Calculations on bis(1-dimethylamino-2-methyl-2-propoxo)nickel adsorbed on α-cristobalite SiO2(101) with 4.9 single silanols per nm² (coverage 0.61 per nm², intact) with r2SCAN+rVV10 (remark: this method missed its lab check) yield an electronic adsorption energy ΔE_ads, exothermic negative of -1.83 eV.